First-principles data

| Formula | Space group | Case | Functional | Remark | Result |
|---|---|---|---|---|---|
| AgCd$_2$GaS$_4$ | I$\bar{4}$2m | Ga vacancy defect, at the allowed chemical potentials that minimize its formation energy | r²SCAN with HSE06 band edges | further charges may be stable | formation energy with Fermi level at valence band top (charge -3) 7.05 eV |
| tetragonal arsenic anhydride | - | substitutional Si impurity at the As site, Wyckoff position 4a at (0.72, 0.72, 0), chemical potentials set by the host's decomposition phases | r²SCAN with HSE06 band edges | further charges may be stable | formation energy with Fermi level at valence band top (charge +1) 2.84 eV; formation energy with Fermi level at valence band top (charge 0) 2.10 eV; formation energy with Fermi level at valence band top (charge -1) 3.38 eV |